Computed values

We ran transition-state theory on r2SCAN+rVV10 on phenylphosphonic acid adsorbed on a-HfO2 (6.7 OH/nm²) (1.19 nm² cell, gas at 10 Pa) (remark: not checked against measurements; one patch of a glass that a learned potential made) and found that its log10 of the equilibrium fractional coverage by the intact molecule, ignoring reactions (250 °C) is 0.0.
When H2O adsorbed on a full inhibitor layer of trimethoxy(propyl)silane (bound by Si(nPr)(OMe)3 → SiC6H15O3* + ½ H2; 1.9 per nm²) on clean Ru(0001) (1.57 nm² cell, gas at 10 Pa) is calculated with transition-state theory on optB88-vdW//r2SCAN+rVV10 (remark: r2SCAN+rVV10 missed its lab check on layers' densities and losses), the log10 of the equilibrium fractional coverage by the intact molecule, ignoring reactions (250 °C) is -10.2.
When bis(ethylcyclopentadienyl)ruthenium adsorbed on a full inhibitor layer of trimethoxy(phenyl)silane (bound by SiPh(OMe)3 → SiC8H11O2* + CH3O*; 1.1 per nm²), less one molecule per cell, on TiN(100) (clean surface) (1.78 nm² cell, gas at 10 Pa) is calculated with transition-state theory on r2SCAN+rVV10 (remark: not checked against measurements; with estimated vibrations), the log10 of the equilibrium fractional coverage by the intact molecule, ignoring reactions (250 °C) is -3.0.
We ran transition-state theory on ωB97M-V//r2SCAN+rVV10 on HfCl4 adsorbed on a full inhibitor layer of trimethoxy(phenyl)silane (bound by SiPh(OMe)3 + H* → SiC8H11O2* + CH4O; 2.1 per nm²) on a-SiO2 (4.1 OH/nm²) (1.45 nm² cell, gas at 10 Pa) (remark: not checked against measurements; one patch of a glass that a learned potential made; the slab has a lower form; with estimated vibrations) and found that its log10 of the equilibrium fractional coverage by the intact molecule, ignoring reactions (250 °C) is 0.0.
We ran transition-state theory on optB88-vdW//r2SCAN+rVV10 on HfCl4 adsorbed on a full inhibitor layer of acetylacetone (enol) (bound by Hacac + OH* → C5H7O2* + H2O; 2.8 per nm²) on wurtzite-type CoO(0001) surface with a bridging OH coverage of 5.7 nm⁻² (model of the native oxide of Co) (1.40 nm² cell, gas at 10 Pa) (remark: not checked against measurements; this method nearly closes the oxide's gap; with estimated vibrations) and found that its log10 of the equilibrium fractional coverage by the intact molecule, ignoring reactions (250 °C) is 0.0.
When bis(cyclopentadienyl)ruthenium adsorbed on a full inhibitor layer of ethanol (bound by EtOH → C2H5O* + ½ H2; 4.7 per nm²) on clean Cu(111) (1.48 nm² cell, gas at 10 Pa) is calculated with transition-state theory on optB88-vdW//r2SCAN+rVV10 (remark: not checked against measurements; the inhibitors move aside, over an unknown barrier; with estimated vibrations), the log10 of the equilibrium fractional coverage by the intact molecule, ignoring reactions (250 °C) is -6.4.
When phenol adsorbed on a-Si3N4 slab terminated by NH2 (4.3 nm⁻²) and NH (4.3 nm⁻²) (1.16 nm² cell, gas at 10 Pa) is calculated with transition-state theory on HSE06-D3(BJ)//r2SCAN+rVV10 (remark: not checked against measurements; one patch of a glass that a learned potential made; the slab has a lower form), the log10 of the equilibrium fractional coverage by the intact molecule, ignoring reactions (250 °C) is -2.9.
We ran transition-state theory on rev-vdW-DF2//r2SCAN+rVV10 on tetrakis(dimethylamido)hafnium adsorbed on a full inhibitor layer of trimethoxy(propyl)silane (bound by Si(nPr)(OMe)3 → SiC5H13O2* + CH2O* + ½ H2; 2.0 per nm²), less one molecule per cell, on bare Mo(110) (1.54 nm² cell, gas at 10 Pa) (remark: not checked against measurements; with estimated vibrations) and found that its log10 of the equilibrium fractional coverage by the intact molecule, ignoring reactions (250 °C) is -12.3.
We ran transition-state theory on r2SCAN+rVV10 on aniline adsorbed on Si(100)-(2×1) surface with one NH2 and one H per dimer and all NH2 groups aligned on one side of the row (1.18 nm² cell, gas at 10 Pa) (remark: not checked against measurements) and found that its log10 of the equilibrium fractional coverage by the intact molecule, ignoring reactions (250 °C) is -7.3.
We ran transition-state theory on optB88-vdW//r2SCAN+rVV10 on MoCl5 adsorbed on a full inhibitor layer of (dimethylamino)dimethyl(octyl)silane (bound by SiMe2(nOct)(NMe2) → SiC11H26N* + CH3*; 1.3 per nm²), less one molecule per cell, on clean W(110) (1.48 nm² cell, gas at 10 Pa) (remark: not checked against measurements; the inhibitors move aside, over an unknown barrier; with estimated vibrations) and found that its log10 of the equilibrium fractional coverage by the intact molecule, ignoring reactions (400 °C) is 0.0.
When MoCl5 adsorbed on a full inhibitor layer of HCOOH (bound by HCOOH + OH* → CHO2* + H2O; 4.5 per nm²) on a-Al2O3 (7.2 OH/nm²) (1.11 nm² cell, gas at 10 Pa) is calculated with transition-state theory on optB88-vdW//r2SCAN+rVV10 (remark: not checked against measurements; one patch of a glass that a learned potential made; the slab has a lower form; with estimated vibrations), the log10 of the equilibrium fractional coverage by the intact molecule, ignoring reactions (400 °C) is -3.7.
We ran transition-state theory on optB88-vdW//r2SCAN+rVV10 on butanal adsorbed on AlN(0001), with NH2 on three in four of the top Al atoms and NH3 on the rest (1.00 nm² cell, gas at 10 Pa) (remark: not checked against measurements; a lower, reacted state exists; the polar slab has an unscreened field) and found that its log10 of the equilibrium fractional coverage by the intact molecule, ignoring reactions (250 °C) is -7.5.
We ran transition-state theory on HSE06-D3(BJ)//r2SCAN+rVV10 on dicarbonyl(cyclopentadienyl)(ethyl)ruthenium adsorbed on hydroxylated monoclinic ZrO2(-111), with 4.5 bridging OH per nm² (1.33 nm² cell, gas at 10 Pa) (remark: not checked against measurements) and found that its log10 of the equilibrium fractional coverage by the intact molecule, ignoring reactions (250 °C) is -5.5.
When tetrakis(dimethylamido)hafnium adsorbed on a full inhibitor layer of aniline (bound by aniline + OH* → C6H6N* + H2O; 2.7 per nm²) on model native oxide of Mo: a-MoO3, 4.1 OH nm⁻² (1.46 nm² cell, gas at 10 Pa) is calculated with transition-state theory on r2SCAN+rVV10 (remark: not checked against measurements; one patch of a glass that a learned potential made; with estimated vibrations), the log10 of the equilibrium fractional coverage by the intact molecule, ignoring reactions (250 °C) is 0.0.
When tricarbonyl(trimethylenemethane)ruthenium adsorbed on a full inhibitor layer of acetic acid (bound by AcOH → C2H3O2* + H*; 3.2 per nm²) on bare (001) face of TiSi2 in the C54 structure (Strukturbericht notation) (1.57 nm² cell, gas at 10 Pa) is calculated with transition-state theory on r2SCAN+rVV10 (remark: not checked against measurements; the slab has a lower form; with estimated vibrations), the log10 of the equilibrium fractional coverage by the intact molecule, ignoring reactions (250 °C) is -9.1.